| compound | system | theory | minimum optical phonon frequency ω_min at the Γ point (imaginary modes negative) [cm⁻¹] |
|---|---|---|---|
| 2H-Si | -1% (11-20) biaxial strain | r²SCAN | 102.9 |